First-principles data

A sheet of Hf4SeS7 was studied in LDA (remark: doubtful: the cell and its end members may not have kept one structure), where its mixing energy relative to isostructural HfS2 and HfSe2 sheets equals -0.207 meV per atom.
A nanosheet of ordered HfSe0.5S1.5 was studied in vdW-DF-cx (remark: doubtful: it includes the strain energy of another functional's geometry), where its mixing energy relative to isostructural HfS2 and HfSe2 sheets equals 1.265 meV per atom.
Within optB86b-vdW, a nanosheet of Hf3 S5 Se1 (remark: doubtful: it includes the strain energy of another functional's geometry) is found to have a mixing energy relative to isostructural HfS2 and HfSe2 sheets of -1.041 meV per atom.
Within PET-OMAD-S (machine-learned potential), a nanosheet of Hf1 S1 Se1 is found to have a mixing energy relative to isostructural HfS2 and HfSe2 sheets of 0.048 meV per atom.